At the HSE level, Tb-substituted m-phase ZrO2 (P21/c) with a Tb cation fraction of 18.8% and a compensating O-vacancy fraction of 4.69% (stress-free, one quasi-random Zr26Tb6O61 cell) (remark: not checked against measurements) shows a shortest edge of the pseudocubic cell of 5.224 Å, a middle edge of the pseudocubic cell of 5.237 Å and a longest edge of the pseudocubic cell of 5.362 Å. According to PBEsol on r2SCAN geometries, Ti-site K in amorphous Ti35Al15N50 (mean over sites) (remark: not checked against measurements; a learned potential made the glass; only 1 site gave a value; sites were chosen for an easy hop of the host's atom) has a binding energy to a neighbouring Ti vacancy (positive if they attract) of 1.45 eV and a barrier to hop into a neighbouring Ti vacancy of 0.24 eV. At the r2SCAN+rVV10 level, the etch step (*O)3Si(OSi(CH3)3) + H2O(g) → (*O)2Si(OH)(OSi(CH3)3) + *OH (H2O breaking the Si-O back bond) on amorphous SiO2 with 2.1 OSiMe3 and 2.1 OH per nm² (at the Si that starts bonded to O at 1.59, O at 1.61, O at 1.65 and O at 1.65 Å, whose 1.65 Å bond breaks, 1.45 nm² cell) (remark: one patch of a glass that a learned potential made; one site of one small amorphous model; charges from the smooth valence density) shows a Bader charge of the reacting Si atom at the transition state of 3.22 e and a Bader charge of the reacting H atom at the transition state of 0.70 e. According to r²SCAN, an extra Bi atom in amorphous La2O3 (charge +1, mean over cells) (remark: a learned potential made the glass; a saddle is unconfirmed) has a Bader charge of Bi (at the transition state of migration) of 0.62 e, a net spin moment (at the transition state of migration) of 0.0 μB, a distance from Bi to its nearest atom (at the transition state of migration) of 2.13 Å and a strain energy of the glass (at the transition state of migration) of 3.98 eV. According to r2SCAN+rVV10//rev-vdW-DF2, SiH4 adsorbed on Si-terminated tetragonal MoSi2(112) precovered with 4.0 PF3 per nm² (1.24 nm² cell) (remark: the same calculation in rev-vdW-DF2 missed its lab check on clean surfaces; the surface itself rearranges; the layer rearranges into a lower form than its reference; an adsorbed state may be short-lived; the layer has a lower arrangement that the search missed; the search may have missed a lower arrangement of the layer) has an adsorption energy (negative if bound) of -0.35 eV and a change in adsorption energy from the clean surface (positive if weaker) of -0.13 eV. According to LC-ωPBE-D3(BJ)/SMD//B3LYP-D4, the aqueous In(OH)2(H2O)-PH2 + HBr reaction (In–P cleavage, InP cluster model) (3 further explicit waters, etchant at 1 mol/L, its parts already together, a path on which the metal first binds the new group) (remark: this method missed its lab check; the change with temperature is unreliable; the metal has fewer neighbors than in many solids, so may react far more easily than its film; the metal may hold too few waters; ωB97M-V's barriers on metals are below measured ones) has a log10 of the Eyring rate per bond in s⁻¹ (80 °C, 1 mol/L of preassociated etchant) of 1.0. At the r²SCAN level, a Ga atom (bonded to 4 O; 3.63 Å from the defect) at an O vacancy (charge +2; the missing O was bonded to 2 Ga and 2 Zn; nearest metals Ga at 2.1 Å, Ga at 2.3 Å, Zn at 2.4 Å, Zn at 2.7 Å and Ga at 3.6 Å) in non-crystalline Ga-Zn oxide of metal composition Ga:Zn = 2:1 (remark: such values missed their lab check; a learned potential made the glass) shows a quadrupole coupling C_Q of ⁷¹Ga of 21.1 MHz and a field-gradient asymmetry η of 0.86. At the r2SCAN on r2SCAN+rVV10 geometries level, a C atom (in a molecule with no bond to the surface; bonded to 3 H and N; one of 4 alike) of intact adsorbed Hf(NEtMe)4 on β-Si3N4(0001) with 6.0 NH2 and 6.0 NH per nm² (coverage 0.67 per nm²) shows a Bader charge of C (ground state) of 0.36 e, a Bader charge of C (with the core hole, counting its charge) of -0.74 e, an adsorbate's gain of Bader electrons with the core hole (which overstates the charge transfer) of 0.06 and a range of the initial-state C 1s shifts over the like atoms (highest less lowest) of 0.29 eV. At the rev-vdW-DF2 level, SiH4 adsorbed on the CH3-precovered Si-terminated NbSi2(10-12) surface (7.8 CH3/nm²) (1.53 nm² cell) (remark: this method missed its lab check on clean surfaces; the surface itself rearranges; the layer rearranges into a higher form than its reference, and a lower one may exist; an adsorbed state may be short-lived; may include a further rebuilding of the surface) shows a change in adsorption energy from the clean surface (positive if weaker) of 0.58 eV. According to r²SCAN, O diffusion along the Σ = 5 symmetrical [001] tilt boundary on the (310) plane in body-centred cubic Nb (remark: this method missed its lab check) has an energy of the substitutional O above the most stable state of O there of 1.30 eV and an energy of the interstitial O above the most stable state of O there of 0.00 eV. At the PBEsol on r2SCAN geometries level, Pt solute in cubic WN (No. 221) (rich limits set by the pure elements or spontaneous vacancies, ignoring other compounds) (remark: not checked against measurements) shows an equilibrium activation energy of diffusion as an interstitial, from its most stable site (W-rich) of 4.82 eV and an equilibrium activation energy of diffusion as an interstitial, from its most stable site (N-rich) of 5.92 eV. At the harmonic transition-state theory on r2SCAN+rVV10//rev-vdW-DF2 level, the reaction AlH(CH3)* → Al(CH3)* + H* on Al-terminated Ni2Al3(10-11) (remark: the same calculation in rev-vdW-DF2 missed its lab check on barriers) shows a log10 of the forward rate constant in s⁻¹ (200 °C) of 10.4, a log10 of the forward rate constant in s⁻¹ (300 °C) of 10.9, a log10 of the forward rate constant in s⁻¹ (400 °C) of 11.2 and a log10 of the backward rate constant in s⁻¹ (300 °C, per site at unit coverages) of 9.4. At the HSE level, the C(N)–P(Si) pair in orthorhombic Si2N2O (No. 36) (charge +1, spin 1/2, about C1 symmetry, nucleus: O with 2 Si at 1.61 to 1.63 Å, 2.79 Å from the atom with the most spin) shows a principal ¹⁷O hyperfine value (smallest in size) of 2.02 MHz, a principal ¹⁷O hyperfine value (middle in size) of 2.12 MHz, a principal ¹⁷O hyperfine value (largest in size) of -5.84 MHz and a core-polarization part of the isotropic ¹⁷O hyperfine coupling of 1.96 MHz. According to PBEsol on HSE06 geometries, a Ga dangling bond (backed by three N) with added OH (charge 0; 0.4 Å into the amorphous SiO2 from the interface at the Ga face (0001) of GaN; nearest its centre are O at 0.6 Å, H at 1.1 Å and Ga at 1.5 Å) in a stack of GaN capped with SiO2 on its polar surfaces (remark: atoms' shifts narrowly missed their lab check; one small model of the interface) has an initial-state Ga 2p binding-energy shift caused by the defect (one atom 1.5 Å from the defect's centre) of 0.78 eV, an initial-state Ga 2p binding-energy shift caused by the defect (one atom 2.2 Å from the defect's centre) of -0.17 eV, an initial-state N 1s binding-energy shift caused by the defect (one atom 2.3 Å from the defect's centre) of -0.02 eV, an initial-state O 1s binding-energy shift caused by the defect (one atom 2.5 Å from the defect's centre) of -0.86 eV, an initial-state N 1s binding-energy shift caused by the defect (one atom 2.7 Å from the defect's centre) of 0.14 eV and an initial-state Ga 2p binding-energy shift caused by the defect (one atom 2.9 Å from the defect's centre) of -0.03 eV. According to DD-RSH-CAM, a F(i) center in wurtzite CdSe (No. 186) (remark: a lower state may be missing; spin-orbit coupling matters here, and is left out; this method missed its lab check) has a transition level above valence band (+1/-1) of 0.61 eV. According to r²SCAN, the Ge(C)–C(i) pair in cubic diamond (C) (charge +1, C1 but nearly Cs symmetry, further mode above the host's phonon bands: the highest of 2, largest on a C with 4 C as neighbours) has a harmonic wavenumber of 1406 cm-1.